crystal  space group  case  method  remark  magnetic moment per atom [μB per atom]  lab value
CoAu₅  C2/m, no. 12  -  DFT (PBEsol)  -  0.29  -
TiVMo2O6  R3  +2% uniaxial strain along [0001], other dimensions held  DFT (r2SCAN)  doubtful: a control may not isolate what it is meant to, or may not be quite as described  0.10  -
α-elemental iron  -  uniaxially strained by -2.4% along [111], zero transverse strain  MVS  -  2.60  unstrained Fe (Im-3m): saturation moment per atom = 2.217 μB
Co4Pt5Ni  P4/mmm  at 1.5 GPa  DFT (PBEsol)  -  0.99  -
Pt₄CoCu₅  C2/m, no. 12  -  BEEF-vdW  -  0.26  -
MnCu4ZnAlGa  P4/mmm  -  DFT (r2SCAN)  -  0.46  -
UFeGa₅  P4/mmm, no. 123  -  DFT (r2SCAN)  -  0.16  -
FeNbO₃  R3̄c, no. 167  -  DFT (LDA)  -  0.61  -
Ti₂NbVO₈  Pmmm, no. 47  -  DFT (r2SCAN)  -  0.14  -
Fe₃PdNi₁₂  P4/mmm, no. 123  sheared by +4.5% between the [001] and [110] axes  DFT (r2SCAN)  -  1.10  -
CrCo₄Rh₂Pd  P4̄m2, no. 115  -  DFT (PBEsol)  doubtful  0.67  -
MgCrSi₄O₁₀  P4/ncc, no. 130  -  DFT (r2SCAN)  -  0.25  -
MnPtSi₂  P2₁, no. 4  ferromagnetic configuration  DFT (PBEsol)  -  0.26  -
Cs₄IrS₄  C2/m, no. 12  uniaxially strained by -1.5% along [100]  DFT (r2SCAN)  not the ground state  0.33  -
Na2FeRuSe6  R-3  -  DFT (PBEsol)  -  0.23  -
MnNiAg₆  I4/mmm, no. 139  at 12 GPa  DFT (r2SCAN)  -  0.00  -